According to r²SCAN, Mn3Pt2Ni5 (Pmmm) has a mean atomic volume of 12.6 A^3/atom.
According to GGA-PBEsol, ThTlAuS3 (Cmcm) has a mean atomic volume of 24.6 A^3/atom.